[GGA-PBE] Zn₄TeSe₃ [P4̄3m, no. 215], neutral V_Zn center, 32-atom supercell, referenced to the pure elements: E_f = 2.80 eV
[GGA-PBE] SiO₂, (001) slab, around 9 angstroms thick, outermost oxygen swapped out for tellurium: ⟨dNN⟩ = 1.728 Å, thickness between the outermost atoms = 10.21 Å, nearest-neighbour separation between a substitutional atom and the host film = 2.316 Å
[r²SCAN] Na₂TaNbO₆ [R3, no. 146]: mean atomic volume = 11.9 Å^3/atom
[optB86b-vdW] galena (PbS) [Fm-3m], (110) surface, 6.3 Å film: WF = 4.45 eV; vs expt.: PbS (Fm-3m): work function 4.8 eV